Computed values

compound, symmetry, system, theory, remark, result
CoPdAs, #62, -, DFT (LDA), -, DOS within ~0.4 eV of E_F 0.504 states/eV per atom; G_Hill 65.97 GPa; polycrystalline Young's modulus (Hill) 179.3 GPa; ΔE relative to P4/nmm 30.80 meV atom⁻¹; Hill-averaged Poisson ratio 0.359; polycrystalline longitudinal sound velocity 5.381 km/s
Ba₂ZnAl, #44, -1.5% biaxial strain in the (100) plane, DFT (PBEsol), -, theoretical energy band gap 0.00 eV
TiWNbC₃, #156, -, DFT (r2SCAN), -, DOS within ~0.2 eV of E_F 0.361 states/eV per atom
Mn₆GaGe, #123, -, DFT (PBEsol), not the ground state, theoretical density 8.476 g/cm^3; nearest-neighbor distance averaged over all atoms 2.497 Å; unit cell dimension a 3.724 Å; lattice parameter c 6.666 Å; average of the 8 shortest interatomic distances from the Ge site 2.495 Å
Mg₃Y₃AuSi₂, #189, -, hybrid DFT (HSE06), -, theoretical energy band gap 0.00 eV
W₃Mo₂Ru₅, #123, -, MACE-MPA-0 (machine-learned potential), -, lowest q = 0 optical phonon frequency ν_opt (minus sign if imaginary) 45.96 1/cm
AuAgCl₆, #149, at 1 GPa, DFT (PBEsol), -, cell volume per atom 22.1 Å3/atom
carbon diselenide (CSe₂), #64, at 0.5 GPa, rVV10, -, cell volume per atom 26.6 Å3/atom
LiAg₂MoO₃F₃, #146, on the lattice of Na2LiMoO3F3, HSE12, -, theoretical minimum vertical band gap 4.198 eV
Ti₃Co₄Pt, #166, -, DFT (PBEsol), -, bulk modulus B_0 219 GPa
PtPd₂NiGe₄, #6, -, PET-OMat-S (machine-learned potential), without LO-TO splitting, highest-frequency Γ mode without LO–TO splitting 243 1/cm
vacancy-ordered double perovskite rubidium chloroplatinate, -, "+1% biaxial strain in the (001) plane, other dimensions held", evGW0@r2SCAN, -, theoretical energy band gap 4.87 eV
K₂SrCd₂Te₄, #12, -1.6% biaxial strain in the (010) plane, PET-OMat-S (machine-learned potential), -, cell volume per atom 36.8 Å3/atom
Rb₃OsS₄, #139, -, DFT (r2SCAN), -, DOS within ~0.2 eV of E_F 0.566 states/eV per atom; degree of spin polarisation around E_F 53.19 %; largest on-site spin moment 0.838 μB
CsPo, #55, -, hybrid DFT (HSE06), -, E_f -0.88 eV atom⁻¹
Ga₆P₄SbAs, #21, -, hybrid DFT (HSE06), -, theoretical minimum vertical band gap 1.523 eV; harmonic mean of the directional hole effective masses 0.191 m_0
Ca₂HfTi₃Ir₄, #21, on the lattice of Ca2HfZr3Ir4, OFR2, -, theoretical energy band gap 0.00 eV
TaNbZn₆, #123, -, hybrid DFT (HSE06), -, E_f -0.12 eV atom⁻¹
Cd₅ZnS₂Te₄, #8, +1.5% biaxial strain in the (001) plane, DFT (PBEsol), -, CBM effective mass 0.06 m_0
carbon bisulfide (CS₂), #136, -, mBJ, -, theoretical minimum vertical band gap 3.852 eV
SrMg₂Hg₂, #139, +2.4% biaxial strain in the (100) plane, DFT (r2SCAN), -, lattice parameter c 13.11 Å; theoretical density 6.819 g/cm^3; nearest-neighbor distance averaged over all atoms 2.992 Å; shortest Sr nearest-neighbour distance 3.488 Å; maximum distance from Sr to its first-shell neighbors 4.088 Å
Al₆Si₅, #167, at 15 GPa, hybrid DFT (HSE06), -, cell volume per atom 16.6 Å3/atom
Mg₅Y, #123, -, PET-MAD-S 1.6 (machine-learned potential), -, E_f -0.05 eV atom⁻¹
LuSe₅, #63, at 3 GPa, TASK, -, DOS within ~0.4 eV of E_F 0.403 states/eV per atom
NbCo₂Cu, #139, -, DFT (PBEsol), -, DOS within ~0.2 eV of E_F 0.799 states/eV per atom; average band velocity magnitude at E_F 3.038 10⁵ m/s; G_Hill 76.66 GPa; polycrystalline Young's modulus (Hill) 207.2 GPa; elastic stiffness c11 315.1 GPa; elastic stiffness c12 157.8 GPa
W₂Ir₃Ru₃, #164, -, SCAN, doubtful: it includes the strain energy of another functional's geometry, E_f -0.31 eV atom⁻¹
Na₄SrCS, #187, -, DFT (r2SCAN), -, unit cell dimension a 4.737 Å; lattice parameter c 8.421 Å; theoretical density 2.270 g/cm^3; nearest-neighbor distance averaged over all atoms 2.704 Å
Zr₃NiLiCuAl₃, #190, -, PBEsol+DMFT, -, max. long-lived d moment (PM state) 0.008 μB; largest instantaneous d-shell magnetic moment 1.001 μB; quasiparticle mass renormalization 1.011
Fe₃Co₆Ni₂Pd₄, #1, -, PET-OMat-S (machine-learned potential), -, E_f 0.07 eV atom⁻¹
FeNi2Ga, I4/mmm, on the lattice of FePt2Ga, DFT (r2SCAN), -, theoretical energy band gap 0.00 eV
Ti3Ru4Ni2Al3, P3m1, -, DFT (r2SCAN), -, cell volume per atom 13.4 Å3/atom
TiRu₂Al₅, #47, -, hybrid DFT (HSE06), -, Debye temperature from elastic constants 507.6 K